DFT results

We ran PBEsol on HSE06 geometries on the Li–Fe complex (Li_Ga–Fe_Ga) in wurtzite gallium nitride (charge -1, spin 3, about Cs symmetry) (remark: a state with opposed spins is lower; not HSE06's ground state; not a gapped ground state in this method) and found that its total spin population on the Fe atoms is 3.81 electrons, its total spin population on the Ga atoms is 0.18 electrons, its total spin population on the Li atoms is 0.04 electrons and its total spin population on the N atoms is 1.98 electrons.